{"compound": "a-InGaZnO (In:Ga:Zn = 10:1:1)", "system": "In atom (bonded to 6 O; to 5 O without the defect; 3.83 Å from the defect) at an O vacancy (charge +2; the missing O was bonded to 2 In and 1 Ga; nearest metals Ga at 2.1 Å, In at 2.4 Å, In at 2.4 Å, Zn at 2.9 Å and In at 3.5 Å)", "method": "LAK on r2SCAN geometries", "remark": "such values missed their lab check, which had only other elements; a learned potential made the glass", "quadrupole coupling C_Q of ¹¹⁵In [MHz]": 297}
{"compound": "a-InGaZnO (In:Ga:Zn = 1:4:1)", "system": "H atom (neighbours In at 1.75 Å (which has 5 O); nearest O at 2.40 and 2.48 Å) at interstitial H (charge -1; as H on metal; nearest metals In at 1.7 Å, Ga at 2.6 Å, In at 2.7 Å, Ga at 2.8 Å and Zn at 2.8 Å)", "method": "r2SCAN", "remark": "such values missed their lab check, which had only other elements; a learned potential made the glass; usually not the lowest form at this charge", "quadrupole coupling C_Q of ²H [MHz]": 0.058, "field-gradient asymmetry η": 0.10}
{"compound": "Ru(101̄0) slab, initially bare, with I surface coverage of 8.7 atoms per square nanometre", "system": "removal of one surface atom as RuI4(g), 0.92 nm² slab cell", "method": "RPBE//r2SCAN+rVV10", "remark": "not checked against measurements; an upper bound; its electronic state is in doubt; r2SCAN+rVV10's magnetism here may be an artefact", "removal energy (at the easiest site found, with any ligands taken from the surface) [eV]": 3.69}
{"compound": "[Zr(H₃SiO₄)₂(OH)₂(H₂O)₃] = [Zr(H₃SiO₄)₂(OH)₃(H₂O)]⁻ + H₂O + H⁺ in water", "system": "ligand, in any protonation state: silicate", "method": "r2SCAN-D4/SMD//B3LYP-D4 with 12 explicit outer waters", "remark": "the same calculation in ωB97M-V/SMD missed its lab check; the method's mean absolute error on like measurements is 2.6 log units", "pKa at 25 °C": 4.6}
{"compound": "amorphous Ga-Zn-O with Ga:Zn = 1:1", "system": "O atom (bonded to 3 Ga; 2.64 Å from the defect) at an O vacancy holding one H (charge +1; as H on metal; the missing O was bonded to 2 Ga and 1 Zn; nearest metals Ga at 1.8 Å, Zn at 2.0 Å, Ga at 3.1 Å, Ga at 3.5 Å and Zn at 3.6 Å)", "method": "r2SCAN", "remark": "not checked against measurements; a learned potential made the glass; without the cell's charged background, about 0.2 eV higher per unit of positive charge; with the core hole its sign may differ", "initial-state O 1s binding-energy shift (relative to its element's mean in the defect-free film) [eV]": 0.07, "initial-state O 1s binding-energy shift (relative to the same atom without the defect) [eV]": 0.02}
{"compound": "4H-SiC", "system": "complex of Al substituting for Si and B substituting for C (Al_Si–B_C), 4H polytype, charge -1, spin 1/2, on the hexagonal site of Si and the quasi-cubic site of C, about Cs symmetry, nucleus: Si with 3 C at 1.89 to 1.91 Å and 1 B at 1.91 Å, 1.91 Å from the atom with the most spin, mean of 2 alike", "method": "DD-PBE0 on HSE06 geometries", "remark": "the isotropic part lacks core polarization", "isotropic ²⁹Si hyperfine coupling a [MHz]": 17.4, "axial ²⁹Si hyperfine coupling b (A∥ = a + 2b) [MHz]": -2.24}
{"compound": "amorphous In-Ga-O with In:Ga = 1:5", "system": "O atom (bonded to 2 In and 2 Ga at 1.96 to 2.35 Å), sample 4, generated by quenching, no defect introduced", "method": "r2SCAN with semicore states", "remark": "such values missed their lab check; a learned potential made the glass", "quadrupole coupling C_Q of ¹⁷O [MHz]": 3.35}
{"compound": "ordered Hf₀.₅Zr₀.₅O₂", "space_group": "No. 7", "system": "complex of F substituting for O and Ti substituting for Hf (F_O–Ti_Hf), polar orthorhombic phase, Hf and Zr in alternate (001) planes, charge -1, spin 1, on the O site with 2 Hf and 1 Zr at a mean 2.11 Å, about C1 symmetry, nucleus: Ti with 6 O at 2.16 to 2.40 Å and 1 F at 2.19 Å, part of the defect and with the most spin", "method": "HSE06", "net spin on the atom (in its Voronoi cell) [electrons]": 1.650, "net s spin on the atom (in its PAW sphere) [electrons]": 0.007, "net p spin on the atom (in its PAW sphere) [electrons]": 0.010, "net d spin on the atom (in its PAW sphere) [electrons]": 1.558}